| Compound | Symmetry | System | Theory | Remark | Result |
|---|---|---|---|---|---|
| ZnNi2F6 | P42/mnm | at 300 K | r2SCAN+U | - | cubic force at classical thermal amplitudes (% of harmonic) 21; percent of heat-carrying phonon scattering due to four-phonon processes 9; coherences' conductivity κ_C as a percentage of total lattice thermal conductivity 6 |
| Ca₅Zr₃F₂₂ | P2₁2₁2, #18 | - | r2SCAN | without LO-TO splitting | highest-frequency Γ mode without LO–TO splitting 589 cm⁻¹ |
| double perovskite Ba₂MgWO₆ | - | - | r2SCAN | - | frequency of the highest polar LO mode 702 cm⁻¹ |
| RbZn₂(BO₃)Br₂ | R32, #155 | - | r2SCAN | - | enthalpy of formation -1.92 eV per atom |